O vacancy near the interface of amorphous Al2O3 on single-layer WSe2, 1.7 Å into the amorphous Al2O3 from interface 1, total charge +2, reaction: H in the O vacancy + H on a nearby anion → the vacancy + H2 by HISS + transition-state theory with a kT/h prefactor (remark: one path at one site in one model; the vacancy has moved by the end; may include a change elsewhere in the stack; a higher saddle may be missing; more than one step, with one saddle converged; not checked against measurements) → log10 k_−1 (k_−1 in s⁻¹, reverse step, ZPE-corrected) at 125 °C -16.1, log10 k_−1 (k_−1 in s⁻¹, reverse step, ZPE-corrected) at 400 °C -4.0
near-interface Si dangling bond (back bonds: 2 Si, 1 O) in HfSiO4 on Si(001), 0.7 Å into the Si from interface 1, the upper (001) face of Si against HfSiO4, total charge 0, reaction: Si• + H2O → Si-OH + H by r2SCAN + transition-state theory with a kT/h prefactor (remark: one path at one site in one model; the released atom ends up bonded, not free; more than one step, with one saddle converged; not checked against measurements) → log10 k_−1 (k_−1 in s⁻¹, reverse step, ZPE-corrected) at 125 °C 1.1, log10 k_−1 (k_−1 in s⁻¹, reverse step, ZPE-corrected) at 400 °C 6.2
Ga DB (As_2O back-bonded) near Al2O3/GaAs(001) with Ga termination, 0.8 Å into the GaAs from interface 1, the upper cation-terminated (001) face of GaAs against Al2O3, total charge 0, reaction: among the atoms of Ga• + HF, a step that breaks As-Ga, Al-O and F-H and forms Al-F by HISS + transition-state theory with a kT/h prefactor (remark: one path at one site in one model; a more direct path may be much lower; an end point may not be fully relaxed; not checked against measurements) → log10 k_−1 (k_−1 in s⁻¹, reverse step, ZPE-corrected) at 125 °C -0.8, log10 k_−1 (k_−1 in s⁻¹, reverse step, ZPE-corrected) at 400 °C 5.0
Si dangling bond with two Si and one O back-bonds near the SiO2/Si(001) interface (model 3), 0.7 Å into the Si from interface 2, total charge 0, reaction: Si• + H2O → Si-OH + H by HISS + transition-state theory with a kT/h prefactor (remark: one path at one site in one model; the bonds that change differ from those named; the released atom ends up bonded, not free; only one step of a longer route, starting from an intermediate; not checked against measurements) → log10 k_−1 (k_−1 in s⁻¹, reverse step, ZPE-corrected) at 125 °C 0.9, log10 k_−1 (k_−1 in s⁻¹, reverse step, ZPE-corrected) at 400 °C 6.0
O vacancy near the polar 4H-SiC/SiO2 interfaces (model 3), 1.9 Å into the amorphous SiO2 from interface 1, the Si face, (0001), of 4H-SiC against SiO2, total charge 0, reaction: Si-Si + H2 → Si-H + H-Si by r2SCAN+rVV10 + transition-state theory with a kT/h prefactor (remark: one path at one site in one model; not checked against measurements) → log10 k_−1 (k_−1 in s⁻¹, reverse step, ZPE-corrected) at 125 °C -18.5, log10 k_−1 (k_−1 in s⁻¹, reverse step, ZPE-corrected) at 400 °C -5.4